an N vacancy near the interface of SiO2 on Si3N4 (model 2), 0.0 Å into the amorphous Si3N4 from interface 1; DFT-HSE06 (remark: one site in one model; the glass itself may hold the carrier; the defect moves or rebonds away from this site; includes a wider rearrangement of the stack; its rebonding leaves an atom further out short of a bond; an unsure charge correction; this method missed its lab check); transition level above valence band of amorphous Si3N4 (+3/+1) 0.77 eV